Calculated properties

Formula  Case  Method  Remark  Energy relative to the polar phase [meV per 5-atom cell]
single layer of Ga<sub>2</sub>Se<sub>3</sub> adopting an α-In<sub>2</sub>Se<sub>3</sub>-type lattice  at -4% biaxial strain, in a form that is polar, but stacked as AbBaC, on the polar form's lattice  r²SCAN  not checked against measurements  16.27
monolayer In<sub>2</sub>Se<sub>3</sub> with the α-In<sub>2</sub>Se<sub>3</sub>-type structure  at -1% biaxial strain, in a form with sixfold metals and the middle anion centred (AbCaB), on the polar form's lattice  r2SCAN+rVV10  not checked against measurements  49.43
single layer of In<sub>2</sub>S<sub>3</sub> adopting an α-In<sub>2</sub>Se<sub>3</sub>-type lattice  at +4% biaxial strain, in a form with sixfold metals and the middle anion centred (AbCaB), on the polar form's lattice  r2SCAN+rVV10  not checked against measurements  189.84
single layer of Ga<sub>2</sub>S<sub>3</sub> adopting an α-In<sub>2</sub>Se<sub>3</sub>-type lattice  at +4% biaxial strain, in a form with sixfold metals and the middle anion centred (AbCaB), on the polar form's lattice  r²SCAN  not checked against measurements  683.48